Task: estimate the DFT-r2SCAN result for Si diffusion along the coincidence interface of Ru(0001) with Si-terminated 3C-SiC(111) (4:3 heterointerface supercell, azimuthal angle 30°, misfit strain of 1.4% and 1.4% accommodated in SiC) (remark: this method missed its lab check; an idealized interface).
Answer: energy barrier for migration along [2-1-10] of the pair formed by Si on a Ru site and a Ru vacancy 1.29 eV, energy barrier for migration along [01-10] of the pair formed by Si on a Ru site and a Ru vacancy 1.29 eV, Si interstitial(cy) migration barrier along [2-1-10] 1.29 eV and Si interstitial(cy) migration barrier along [01-10] 1.29 eV

Task: estimate the DFT-r2SCAN result for Si diffusion along the Ru(0001)/Ti-terminated TiN(111) coincidence interface (16:13 heterointerface supercell, azimuthal angle 13.9°, misfit strain of 0.3% and 0.3% accommodated in TiN) (remark: this method missed its lab check; an idealized interface).
Answer: energy barrier for migration along [2-1-10] of the pair formed by Si on a Ru site and a Ru vacancy 2.07 eV and energy barrier for migration along [01-10] of the pair formed by Si on a Ru site and a Ru vacancy 2.07 eV